DFT results

When an Au atom occupying a Ga lattice site in beta-gallia (charge -1, spin 1/2, on the Ga site with 6 O at a mean 2.00 Å, about C1 symmetry, nucleus: Ga with 4 O at 1.80 to 1.86 Å, 3.38 Å from the atom with the most spin) is calculated with hybrid DFT (HSE06) (remark: the isotropic part lacks core polarization), the isotropic ⁶⁹Ga hyperfine coupling a is 11.4 MHz and the axial ⁶⁹Ga hyperfine coupling b (A∥ = a + 2b) is 1.96 MHz.
When a P atom occupying a N lattice site next to a P atom occupying a N lattice site in gallium(III) nitride (GaN) (charge +1, spin 1/2, about Cs symmetry, nucleus: Ga with 3 N at 1.92 to 1.93 Å and 1 P at 2.24 Å, 2.24 Å from the atom with the most spin, mean of 2 alike) is calculated with hybrid DFT (HSE06) (remark: this charge is never the stable one; the isotropic part lacks core polarization), the isotropic ⁶⁹Ga hyperfine coupling a is -25.8 MHz and the axial ⁶⁹Ga hyperfine coupling b (A∥ = a + 2b) is -1.16 MHz.